Relaxed structures from a DFT study of these cases:
- W on Ga's site with added H near the interface of amorphous Al2O3 on β-Ga2O3(-201)
- W on Ga's site near the interface of amorphous Al2O3 on β-Ga2O3(-201)

They can include metastable forms and reference structures, such as a clean host or a free molecule. Learned potentials proposed many of the starting structures, and made any amorphous part.

A periodic cell (Al48Ga59HO162W, charge +4), relaxed in r2SCAN:
271
Lattice="10.5862 0 0 0.3246 10.5813 0 0 0 25.3893" pbc="T T T"
Ga 5.993 8.644 0.103
Ga 3.704 6.63 0.168
Ga 9.913 2.259 0.296
Ga 7.863 0.114 0.378
Ga 1.703 4.246 0.35
O 5.459 6.909 0.814
O 3.38 4.838 0.852
O 1.008 2.702 1.101
O 6.236 3.979 1.14
O 0.4 5.503 1.08
O 8.396 6.112 1.145
O 7.607 9.072 1.064
O 4.797 9.85 1.119
O 9.622 0.466 1.18
O 3.923 1.862 1.189
O 6.699 1.365 1.296
O 2.645 7.622 1.311
O 10.505 8.483 1.308
O 1.878 10.412 1.294
O 8.861 3.345 1.429
Ga 4.389 3.704 2.007
Ga 6.487 5.843 1.99
Ga 2.113 1.56 2.133
Ga 8.711 8.004 2.143
Ga 3.241 9.22 2.103
Ga 1.038 7.159 2.193
Ga 5.153 0.698 2.301
Ga 7.315 2.841 2.431
Ga 9.403 4.921 2.423
Ga 10.864 10.103 2.588
O 3.371 0.329 3.199
O 2.846 3.105 3.179
O 4.967 5.233 3.169
O 9.912 6.696 3.23
O 7.165 7.309 3.181
O 5.535 2.473 3.291
O 7.678 4.607 3.316
O 1.518 8.835 3.388
O 0.69 1.05 3.524
O 2.056 6.013 3.476
O 4.282 8.156 3.511
O 9.307 9.414 3.487
O 10.502 3.919 3.602
O 6.448 10.227 3.573
O 8.324 1.758 3.67
Ga 1.672 4.286 3.852
Ga 3.793 6.438 3.903
Ga 6.021 8.475 4
Ga 7.819 0.058 4.144
Ga 10.032 2.225 4.123
Ga 3.391 0.339 4.975
Ga 5.47 2.567 5.095
Ga 7.559 4.802 5.121
Ga 9.74 6.931 5.058
Ga 1.359 9.03 5.189
O 4.919 0.955 5.746
O 9.257 5.248 5.686
O 0.843 7.334 5.695
O 7.051 3.148 5.779
O 1.592 4.189 5.833
O 3.062 9.429 5.783
O 6.445 6.015 5.909
O 8.617 8.081 5.942
O 5.853 8.707 5.925
O 7.7 0.28 6.012
O 9.919 2.421 6.029
O 4.201 3.675 6.019
O 3.617 6.448 5.956
O 10.789 10.195 6.034
O 2.243 1.527 6.108
H 2.385 0.845 6.809
Ga 8.057 2.039 7.009
Ga 10.149 4.187 6.955
Ga 5.003 5.519 6.969
Ga 1.862 6.464 6.966
Ga 7.106 7.528 6.977
Ga 4.142 8.398 6.975
Ga 9.221 9.572 7.011
Ga 6.297 10.469 6.978
Ga 0.304 1.118 7.117
W 2.717 3.392 7.095
O 0.385 5.657 7.882
O 6.512 1.467 7.996
O 1.012 2.89 8.008
O 8.703 3.58 8.018
O 5.282 7.147 8.001
O 2.567 7.838 8.003
O 7.473 9.238 8.009
O 4.736 9.926 7.99
O 9.26 0.803 8.06
O 2.995 4.895 8.096
O 1.609 0.105 8.186
O 3.7 2.183 8.229
O 5.866 4.333 8.18
O 8.13 6.406 8.182
O 10.322 8.501 8.192
Ga 7.566 4.79 8.842
Ga 9.808 6.842 8.817
Ga 1.383 9.011 8.826
Ga 3.302 0.422 8.931
Ga 5.468 2.655 8.875
Ga 5.139 7.307 9.904
Ga 7.317 9.397 9.902
Ga 9.144 0.943 9.951
Ga 0.753 3.062 9.979
Ga 2.961 5.163 10.185
O 0.304 1.345 10.355
O 2.496 3.431 10.382
O 4.693 5.595 10.388
O 6.856 7.693 10.388
O 9.031 9.81 10.388
O 5.81 0.041 10.594
O 7.976 2.173 10.614
O 10.172 4.305 10.582
O 1.766 6.416 10.645
O 3.96 8.514 10.597
O 1.24 9.148 10.65
O 3.104 0.676 10.698
O 5.259 2.799 10.676
O 7.437 4.919 10.676
O 9.654 7.021 10.652
Ga 1.314 0.315 11.702
Ga 6.456 1.559 11.706
Ga 8.63 3.703 11.695
Ga 0.203 5.831 11.744
Ga 7.854 6.673 11.733
Ga 2.414 7.94 11.717
Ga 10.051 8.774 11.696
Ga 4.631 10.013 11.713
Ga 3.514 2.425 11.754
Ga 5.695 4.564 11.765
O 1.931 1.864 12.635
O 4.061 4.044 12.606
O 10.659 10.331 12.619
O 4.715 1.203 12.745
O 6.29 6.114 12.691
O 8.5 8.206 12.651
O 2.853 9.644 12.696
O 7.52 0.45 12.803
O 9.715 2.593 12.773
O 6.898 3.324 12.75
O 1.301 4.698 12.788
O 9.09 5.442 12.761
O 0.663 7.574 12.792
O 5.693 8.912 12.812
O 3.458 6.862 12.899
Ga 9.191 0.943 13.391
Ga 0.784 3.056 13.435
Ga 2.925 5.207 13.512
Ga 5.135 7.301 13.509
Ga 7.359 9.374 13.461
Al 2.772 9.755 14.489
Al 4.659 1.216 14.582
Al 6.873 3.404 14.584
Al 9.111 5.525 14.62
Al 0.545 7.667 14.648
O 4.445 10.148 14.923
O 6.294 1.769 14.981
O 8.547 3.891 15.037
O 1.275 0.295 15.127
O 10.763 5.981 15.084
O 9.068 1.01 15.199
O 0.722 2.969 15.237
O 5.641 4.562 15.199
O 2.155 8.249 15.174
O 3.504 2.337 15.344
O 2.86 5.078 15.289
O 7.978 6.708 15.296
O 5.298 7.393 15.329
O 7.245 9.514 15.273
O 9.957 8.785 15.397
Al 1.832 1.749 16.03
Al 6.413 6.102 15.951
Al 4.05 3.912 16.117
Al 7.277 0.712 16.151
Al 9.614 2.765 16.235
Al 5.537 9.072 16.192
Al 10.475 10.379 16.195
Al 8.438 8.315 16.446
Al 1.331 5.16 16.471
O 5.608 0.165 17.038
O 7.941 2.31 17.025
Al 2.326 8.321 17.008
O 0.094 1.407 17.123
O 10.44 4.202 17.189
O 1.466 6.792 17.328
O 6.725 8.086 17.336
O 3.934 9.073 17.264
O 8.697 10.23 17.25
O 2.626 4.167 17.431
O 6.935 5.244 17.385
O 1.024 9.49 17.437
O 2.592 1.06 17.547
O 5.082 3.52 17.656
O 9.29 7.194 17.692
Al 4.073 0.163 17.929
Al 6.961 3.408 18.103
Al 1.065 0.45 18.288
Al 8.214 5.925 18.364
Al 3.799 4.109 18.724
Al 0.302 7.401 18.684
Al 7.777 0.508 18.858
Al 10.197 4.085 18.927
O 8.446 4.238 19.002
Al 6.615 8.245 19.121
O 6.62 1.892 19.151
O 10.686 5.732 19.544
O 2.104 7.901 19.585
O 4.365 0.433 19.673
O 4.17 5.555 19.652
O 7.476 6.784 19.716
O 4.918 8.323 19.719
O 7.531 9.605 19.726
O 0.457 2.844 19.839
O 1.166 0.154 19.949
O 9.137 0.659 19.908
O 10.3 8.564 19.918
O 3.493 2.922 19.993
Al 3.597 7.163 20.11
Al 5.212 2.048 20.266
Al 1.938 3.042 20.789
Al 1.237 9.088 20.826
Al 4.407 9.695 20.789
Al 10.535 1.25 20.891
O 5.826 3.71 20.939
Al 9.062 9.567 20.86
Al 5.038 5.289 21.311
Al 0.339 5.804 21.286
Al 7.994 6.463 21.381
O 1.669 4.633 21.645
O 9.263 5.221 21.841
O 4.08 6.84 21.802
O 2.907 9.397 21.755
O 1.575 1.797 21.926
O 8.657 7.998 21.911
O 10.61 10.212 21.928
O 5.422 1.465 21.971
O 0.933 7.297 21.988
O 6.414 6.22 22.069
O 5.512 9.303 22.112
O 9.511 2.185 22.237
O 8.152 10.496 22.341
Al 6.164 0.047 22.732
Al 5.64 3.139 22.715
O 4.317 4.4 22.755
Al 5.488 7.609 22.807
Al 8.928 3.723 22.869
Al 2.67 4.737 23.121
Al 9.275 0.621 23.184
O 7.23 3.708 23.46
Al 3.123 9.37 23.53
Al 1.754 1.689 23.633
Al 8.634 8.287 23.642
Al 0.993 7.345 23.713
O 6.929 7.945 23.993
O 3.067 0.5 24.076
O 2.097 3.371 24.119
O 2.179 6.068 24.235
O 9.88 7.038 24.235
O 4.271 8.099 24.204
O 1.552 8.916 24.271
O 0.26 1.015 24.36
O 5.305 2.439 24.384
O 9.781 4.109 24.423
O 9.421 9.716 24.417
O 6.209 10.494 24.506
O 8.272 1.671 24.686
Al 4.505 1 25.044
Al 6.864 2.896 25.073
Al 9.592 5.65 25.262
Al 0.481 9.932 25.375

A periodic cell (Al48Ga59HO162W, charge +4), relaxed in r2SCAN:
271
Lattice="10.5862 0 0 0.3246 10.5813 0 0 0 25.3893" pbc="T T T"
Ga 5.988 8.666 0.108
Ga 3.697 6.657 0.168
Ga 9.908 2.28 0.304
Ga 1.692 4.271 0.329
Ga 7.857 0.133 0.392
O 3.369 4.863 0.846
O 5.452 6.932 0.817
O 1.003 2.733 1.11
O 6.22 3.99 1.15
O 0.393 5.525 1.079
O 8.381 6.128 1.144
O 7.595 9.094 1.082
O 4.791 9.886 1.14
O 9.62 0.488 1.191
O 3.917 1.883 1.208
O 6.691 1.371 1.329
O 2.637 7.67 1.284
O 10.495 8.509 1.304
O 1.879 10.44 1.311
O 8.841 3.364 1.431
Ga 4.383 3.732 1.997
Ga 6.466 5.866 1.998
Ga 2.113 1.582 2.141
Ga 8.702 8.022 2.15
Ga 3.239 9.245 2.125
Ga 1.034 7.196 2.165
Ga 5.135 0.722 2.341
Ga 7.307 2.85 2.446
Ga 9.366 4.945 2.423
Ga 10.861 10.13 2.599
O 2.835 3.149 3.166
O 4.951 5.256 3.164
O 9.896 6.711 3.223
O 7.152 7.33 3.188
O 3.367 0.37 3.264
O 5.527 2.484 3.322
O 7.65 4.619 3.322
O 2.06 6.076 3.427
O 1.511 8.851 3.382
O 0.691 1.075 3.537
O 4.28 8.183 3.497
O 9.299 9.429 3.483
O 10.479 3.947 3.601
O 6.428 10.273 3.633
O 8.338 1.779 3.691
Ga 1.642 4.358 3.715
Ga 3.797 6.47 3.923
Ga 6.013 8.505 4.004
Ga 7.823 0.077 4.146
Ga 10.043 2.251 4.15
Ga 3.28 0.406 5.056
Ga 5.453 2.593 5.12
Ga 7.497 4.796 5.129
Ga 9.716 6.927 5.051
Ga 1.357 8.989 5.188
O 9.202 5.246 5.669
O 0.816 7.311 5.7
O 7.064 3.113 5.79
O 1.56 4.434 5.763
O 3.032 9.444 5.799
O 4.83 1.02 5.893
O 6.373 5.965 5.947
O 3.616 6.524 5.918
O 8.582 8.057 5.94
O 5.849 8.701 5.927
O 7.69 0.262 6.017
O 2.229 1.768 5.961
O 4.203 3.724 6.014
O 10.77 10.174 5.989
O 9.993 2.44 6.067
W 2.531 3.356 6.849
Ga 1.861 6.407 6.949
Ga 4.118 8.351 6.949
Ga 8.065 1.998 7.03
Ga 10.038 4.232 6.978
Ga 4.899 5.442 7.018
Ga 7.069 7.471 6.981
Ga 9.214 9.541 7.002
Ga 6.317 10.392 6.996
Ga 0.372 1.043 7.082
H 4.278 1.606 7.215
O 0.351 5.634 7.887
O 9.297 0.786 8.038
O 6.54 1.407 8.019
O 1.114 2.938 8.039
O 8.681 3.546 8.048
O 3.061 4.894 7.989
O 5.268 7.109 8.003
O 2.543 7.801 7.993
O 7.481 9.194 8.018
O 4.734 9.865 7.991
O 3.854 2.034 8.054
O 1.567 0.07 8.182
O 5.875 4.281 8.206
O 8.124 6.368 8.175
O 10.302 8.476 8.18
Ga 9.79 6.827 8.822
Ga 1.362 8.969 8.816
Ga 3.252 0.349 8.892
Ga 5.53 2.616 8.92
Ga 7.542 4.774 8.864
Ga 9.162 0.936 9.933
Ga 5.154 7.286 9.902
Ga 7.335 9.378 9.914
Ga 0.804 3.054 10.027
Ga 2.977 5.153 9.975
O 0.321 1.337 10.344
O 2.567 3.41 10.322
O 4.69 5.58 10.393
O 6.873 7.671 10.389
O 9.052 9.802 10.381
O 5.832 0.026 10.6
O 7.985 2.156 10.607
O 10.191 4.282 10.585
O 1.794 6.372 10.611
O 3.975 8.498 10.588
O 1.25 9.118 10.64
O 3.113 0.661 10.658
O 5.272 2.777 10.697
O 7.446 4.906 10.693
O 9.664 7.002 10.652
Ga 1.333 0.293 11.683
Ga 6.471 1.54 11.722
Ga 3.532 2.424 11.742
Ga 8.64 3.687 11.701
Ga 0.232 5.809 11.725
Ga 7.867 6.654 11.745
Ga 2.436 7.902 11.688
Ga 10.068 8.756 11.692
Ga 4.64 10.001 11.698
Ga 5.688 4.559 11.774
O 1.937 1.862 12.596
O 4.093 4.003 12.647
O 8.514 8.194 12.648
O 10.68 10.313 12.612
O 4.718 1.18 12.739
O 6.298 6.101 12.7
O 2.866 9.631 12.678
O 7.538 0.431 12.808
O 9.728 2.573 12.771
O 6.913 3.307 12.752
O 1.315 4.673 12.777
O 9.106 5.426 12.76
O 0.682 7.55 12.776
O 5.703 8.899 12.806
O 3.467 6.849 12.9
Ga 9.211 0.921 13.389
Ga 0.797 3.038 13.433
Ga 2.94 5.186 13.492
Ga 5.139 7.293 13.509
Ga 7.368 9.357 13.46
Al 2.783 9.744 14.472
Al 4.665 1.204 14.576
Al 6.883 3.39 14.582
Al 9.124 5.512 14.618
Al 0.557 7.654 14.635
O 4.454 10.135 14.921
O 6.302 1.756 14.978
O 8.557 3.878 15.04
O 1.288 0.284 15.118
O 0.188 5.971 15.08
O 9.078 0.998 15.197
O 0.732 2.951 15.233
O 5.654 4.549 15.2
O 2.164 8.24 15.164
O 3.512 2.323 15.344
O 2.867 5.064 15.275
O 7.989 6.696 15.294
O 5.308 7.382 15.329
O 7.255 9.501 15.272
O 9.969 8.773 15.389
Al 6.423 6.089 15.946
Al 1.843 1.734 16.027
Al 7.287 0.698 16.146
Al 4.057 3.904 16.111
Al 9.625 2.753 16.234
Al 5.546 9.061 16.192
Al 10.482 10.367 16.193
Al 8.447 8.305 16.442
Al 1.345 5.156 16.465
O 5.619 0.155 17.04
O 7.95 2.296 17.029
Al 2.336 8.314 16.994
O 0.104 1.394 17.12
O 10.454 4.193 17.184
O 8.709 10.22 17.247
O 1.478 6.788 17.326
O 6.734 8.081 17.337
O 3.943 9.064 17.264
O 2.639 4.168 17.428
O 6.942 5.24 17.386
O 1.033 9.478 17.436
O 2.6 1.05 17.547
O 5.09 3.516 17.655
O 9.298 7.19 17.69
Al 4.083 0.157 17.929
Al 6.968 3.404 18.1
Al 1.074 0.44 18.286
Al 8.219 5.925 18.365
Al 3.81 4.111 18.722
Al 0.311 7.405 18.68
Al 7.781 0.512 18.852
Al 10.205 4.086 18.922
O 8.455 4.237 18.998
Al 6.62 8.246 19.12
O 6.624 1.894 19.155
O 10.691 5.734 19.541
O 2.107 7.899 19.593
O 4.37 0.434 19.674
O 4.179 5.556 19.655
O 7.482 6.785 19.717
O 4.923 8.324 19.724
O 7.534 9.608 19.723
O 0.46 2.846 19.841
O 1.165 0.154 19.95
O 9.136 0.663 19.911
O 10.302 8.567 19.917
O 3.499 2.926 19.994
Al 3.602 7.164 20.111
Al 5.216 2.051 20.27
Al 1.942 3.046 20.788
Al 1.238 9.088 20.828
Al 4.409 9.698 20.792
Al 10.536 1.255 20.89
O 5.83 3.712 20.948
Al 9.063 9.573 20.857
Al 5.044 5.293 21.315
Al 0.341 5.811 21.282
Al 7.997 6.472 21.383
O 1.673 4.641 21.64
O 9.266 5.229 21.844
O 4.08 6.842 21.807
O 2.908 9.405 21.759
O 1.575 1.802 21.928
O 8.656 8.009 21.912
O 10.607 10.219 21.932
O 5.42 1.471 21.979
O 0.93 7.306 21.988
O 6.417 6.23 22.073
O 5.512 9.31 22.117
O 9.508 2.193 22.243
O 8.148 10.499 22.351
Al 6.16 0.054 22.741
Al 5.637 3.143 22.723
O 4.32 4.407 22.761
Al 5.488 7.618 22.811
Al 8.925 3.733 22.872
Al 2.672 4.753 23.114
Al 9.274 0.63 23.186
O 7.227 3.722 23.467
Al 3.119 9.385 23.534
Al 1.752 1.699 23.635
Al 8.628 8.309 23.64
Al 0.985 7.361 23.712
O 6.927 7.959 24
O 3.065 0.513 24.088
O 2.095 3.384 24.113
O 2.167 6.078 24.233
O 9.872 7.057 24.237
O 4.268 8.115 24.206
O 1.544 8.934 24.271
O 0.257 1.032 24.368
O 5.305 2.443 24.397
O 9.777 4.123 24.428
O 9.415 9.735 24.427
O 6.205 10.502 24.519
O 8.262 1.687 24.702
Al 4.502 1.006 25.067
Al 6.861 2.917 25.081
Al 9.583 5.668 25.262
Al 0.477 9.95 25.382

A periodic cell (Al48Ga59HO162W, charge +4), relaxed in r2SCAN:
271
Lattice="10.5862 0 0 0.3246 10.5813 0 0 0 25.3893" pbc="T T T"
Ga 5.99 8.659 0.109
Ga 3.701 6.65 0.166
Ga 9.91 2.277 0.3
Ga 1.695 4.269 0.341
Ga 7.863 0.129 0.394
O 3.377 4.855 0.841
O 5.456 6.924 0.819
O 1.007 2.722 1.104
O 6.237 3.985 1.143
O 0.392 5.519 1.082
O 7.596 9.09 1.084
O 4.795 9.873 1.138
O 9.626 0.483 1.194
O 3.92 1.88 1.197
O 8.386 6.125 1.156
O 6.7 1.36 1.334
O 2.636 7.654 1.288
O 10.495 8.498 1.312
O 1.877 10.428 1.308
O 8.867 3.359 1.447
Ga 4.385 3.728 1.992
Ga 6.481 5.862 2.001
Ga 2.118 1.582 2.123
Ga 3.241 9.231 2.112
Ga 1.037 7.177 2.18
Ga 8.702 8.015 2.155
Ga 5.144 0.71 2.324
Ga 7.325 2.847 2.438
Ga 9.395 4.934 2.438
Ga 10.862 10.114 2.602
O 3.366 0.366 3.229
O 2.841 3.137 3.183
O 4.963 5.242 3.172
O 9.9 6.701 3.238
O 7.149 7.334 3.194
O 5.528 2.484 3.292
O 7.665 4.616 3.328
O 2.071 6.051 3.435
O 1.507 8.833 3.388
O 4.282 8.181 3.493
O 9.292 9.428 3.484
O 0.715 1.052 3.557
O 10.508 3.932 3.616
O 8.348 1.771 3.69
O 6.413 10.286 3.651
Ga 1.672 4.341 3.834
Ga 3.804 6.465 3.92
Ga 6.009 8.511 4.01
Ga 7.818 0.076 4.151
Ga 10.055 2.239 4.15
Ga 3.108 0.438 4.986
Ga 5.419 2.712 5.06
Ga 7.519 4.797 5.138
Ga 9.715 6.903 5.069
Ga 1.334 8.95 5.196
O 9.22 5.223 5.69
O 0.814 7.279 5.712
O 4.762 1.06 5.821
O 7.043 3.113 5.768
O 1.588 4.423 5.833
O 3.005 9.459 5.778
O 6.382 5.966 5.941
O 3.629 6.541 5.911
O 8.578 8.042 5.949
O 5.85 8.712 5.935
O 7.665 0.248 6.022
O 2.177 1.772 5.971
O 4.192 3.755 6.011
O 10.746 10.149 5.981
O 9.975 2.414 6.065
H 4.415 1.401 6.685
Ga 4.102 8.369 6.936
Ga 8.033 1.999 7.025
W 2.571 3.3 6.962
Ga 10.077 4.204 7
Ga 4.895 5.46 7.007
Ga 1.867 6.362 6.954
Ga 7.067 7.453 6.992
Ga 9.211 9.522 7.012
Ga 6.344 10.347 7.037
Ga 0.335 1.024 7.067
O 0.344 5.635 7.914
O 4.699 9.93 7.939
O 9.262 0.775 8.035
O 6.463 1.424 7.966
O 8.664 3.535 8.032
O 3.053 4.929 8.004
O 5.266 7.131 7.999
O 2.536 7.808 7.967
O 7.485 9.174 8.045
O 3.738 2.147 8.113
O 1.054 2.978 8.052
O 1.541 0.081 8.171
O 5.862 4.293 8.193
O 8.116 6.359 8.188
O 10.299 8.474 8.191
Ga 9.785 6.822 8.832
Ga 1.368 8.968 8.814
Ga 3.228 0.436 8.851
Ga 5.438 2.632 8.876
Ga 7.534 4.757 8.865
Ga 9.157 0.933 9.932
Ga 5.149 7.28 9.901
Ga 7.342 9.362 9.946
Ga 0.779 3.064 10.048
Ga 2.962 5.166 9.985
O 0.314 1.339 10.339
O 2.533 3.434 10.351
O 4.681 5.578 10.392
O 6.867 7.659 10.398
O 9.056 9.799 10.388
O 5.83 0.018 10.59
O 3.106 0.66 10.641
O 7.981 2.153 10.603
O 10.165 4.293 10.593
O 1.779 6.383 10.617
O 3.97 8.49 10.583
O 1.248 9.122 10.638
O 5.261 2.774 10.676
O 7.432 4.9 10.694
O 9.653 7.006 10.662
Ga 1.329 0.292 11.675
Ga 6.462 1.541 11.701
Ga 3.526 2.423 11.732
Ga 8.626 3.685 11.705
Ga 0.22 5.814 11.735
Ga 2.432 7.905 11.688
Ga 10.064 8.755 11.7
Ga 4.631 10 11.678
Ga 5.681 4.555 11.767
Ga 7.86 6.65 11.755
O 1.932 1.859 12.593
O 4.089 3.999 12.645
O 8.502 8.199 12.65
O 10.677 10.316 12.612
O 4.711 1.179 12.727
O 6.904 3.304 12.747
O 6.289 6.097 12.703
O 2.862 9.632 12.673
O 7.527 0.435 12.8
O 9.721 2.573 12.769
O 1.304 4.675 12.782
O 9.095 5.427 12.768
O 0.673 7.552 12.782
O 5.691 8.901 12.8
O 3.459 6.848 12.899
Ga 9.201 0.921 13.385
Ga 0.792 3.035 13.431
Ga 2.935 5.182 13.489
Ga 5.132 7.295 13.505
Ga 7.354 9.363 13.457
Al 2.779 9.744 14.468
Al 4.658 1.205 14.564
Al 6.875 3.388 14.577
Al 9.117 5.51 14.624
Al 0.551 7.653 14.638
O 4.449 10.137 14.919
O 6.293 1.754 14.976
O 8.548 3.875 15.04
O 1.283 0.281 15.117
O 0.182 5.97 15.084
O 9.071 0.996 15.193
O 0.725 2.948 15.231
O 5.647 4.547 15.2
O 2.16 8.241 15.162
O 3.506 2.322 15.34
O 2.861 5.062 15.273
O 7.984 6.695 15.297
O 5.303 7.383 15.326
O 7.248 9.502 15.27
O 9.963 8.771 15.39
Al 6.415 6.088 15.944
Al 1.838 1.732 16.024
Al 7.279 0.697 16.145
Al 4.051 3.902 16.108
Al 9.619 2.75 16.231
Al 5.54 9.062 16.19
Al 10.476 10.366 16.191
Al 8.441 8.303 16.441
Al 1.34 5.155 16.463
O 5.615 0.153 17.041
O 7.944 2.293 17.029
Al 2.332 8.314 16.99
O 0.097 1.392 17.119
O 10.448 4.191 17.183
O 8.703 10.219 17.246
O 1.475 6.788 17.325
O 6.729 8.081 17.336
O 3.938 9.064 17.262
O 2.634 4.167 17.426
O 6.934 5.24 17.386
O 1.028 9.476 17.436
O 2.595 1.05 17.545
O 5.085 3.513 17.654
O 9.293 7.189 17.691
Al 4.078 0.156 17.927
Al 6.962 3.403 18.098
Al 1.069 0.438 18.284
Al 8.212 5.925 18.363
Al 3.805 4.11 18.719
Al 0.307 7.405 18.678
Al 7.777 0.511 18.849
Al 10.2 4.086 18.92
O 8.45 4.237 18.997
Al 6.616 8.247 19.118
O 6.62 1.894 19.155
O 10.689 5.734 19.54
O 2.102 7.898 19.594
O 4.364 0.434 19.673
O 4.174 5.556 19.652
O 7.477 6.785 19.717
O 4.919 8.325 19.722
O 7.53 9.608 19.724
O 0.455 2.846 19.841
O 1.161 0.154 19.948
O 9.131 0.662 19.911
O 10.298 8.565 19.917
O 3.494 2.926 19.992
Al 3.598 7.164 20.109
Al 5.21 2.05 20.265
Al 1.938 3.046 20.787
Al 1.235 9.087 20.827
Al 4.405 9.698 20.79
Al 10.532 1.254 20.887
O 5.824 3.713 20.943
Al 9.059 9.572 20.855
Al 5.039 5.294 21.312
Al 0.34 5.811 21.28
Al 7.994 6.47 21.381
O 1.669 4.639 21.642
O 9.264 5.229 21.842
O 4.078 6.843 21.804
O 2.905 9.405 21.759
O 1.573 1.802 21.926
O 8.653 8.007 21.912
O 10.606 10.217 21.931
O 5.418 1.47 21.975
O 0.927 7.304 21.991
O 6.414 6.228 22.073
O 5.509 9.31 22.116
O 9.507 2.191 22.244
O 8.147 10.498 22.352
Al 6.158 0.053 22.738
Al 5.635 3.144 22.714
O 4.315 4.406 22.758
Al 5.486 7.617 22.809
Al 8.926 3.733 22.869
Al 2.667 4.748 23.117
Al 9.275 0.626 23.184
O 7.226 3.72 23.456
Al 3.117 9.381 23.533
Al 1.748 1.699 23.633
Al 8.628 8.306 23.641
Al 0.983 7.356 23.715
O 6.926 7.958 23.999
O 3.062 0.511 24.085
O 2.09 3.382 24.117
O 2.168 6.075 24.235
O 9.87 7.053 24.241
O 4.268 8.111 24.207
O 1.544 8.929 24.273
O 0.255 1.028 24.367
O 5.304 2.447 24.39
O 9.769 4.121 24.431
O 9.414 9.732 24.429
O 6.202 10.503 24.515
O 8.262 1.689 24.708
Al 4.501 1.01 25.052
Al 6.861 2.921 25.068
Al 9.581 5.665 25.269
Al 0.477 9.944 25.384
